{"formula": "Zn₁₀Ag₂Y", "sg": "Fmmm", "xc": "r²SCAN", "ρλ along the worst axis [×10⁻¹⁶ Ω m²]": 13.1}
{"formula": "Ca₄GeP₄", "sg": "P4₂/nmc", "xc": "r²SCAN", "magnitude of the Ge quadrupole coupling constant [MHz]": 0.462, "highest ν_NQR(Ge) [MHz]": 0.077, "electric field gradient V_zz at P [×10²¹ V/m²]": 8.80, "P-site field-gradient asymmetry parameter": 0.37}
{"formula": "In2UBr4Cl2", "sg": "C2/m", "xc": "r2SCAN+U", "m_e* [mₑ]": 27.00}
{"formula": "Mg3ZnV8O16", "sg": "C2", "xc": "HSE", "computed energy band gap [eV]": 2.8}